We ran DFT (PBEsol) on rock-salt GaN co-doped with 25 at.% Mg and 25 at.% Zr (cation basis) (relaxed lattice parameters and positions (zero stress), one Ga24Mg12Zr12N48 SQS, no configurational averaging) (remark: not checked against measurements) and found that its lattice parameter a is 4.366 Å.